Calculated properties

Q: What does r2SCAN+rVV10 give for ScAgRbBr₆ in P312?
A: The energy of formation is -1.36 eV per atom.

Q: What does r2SCAN give for LaOSe in Cmce?
A: The mean Bader charge (La) is 2.05 e, the mean Bader charge (O) is -1.37 e and the mean Bader charge (Se) is -0.68 e.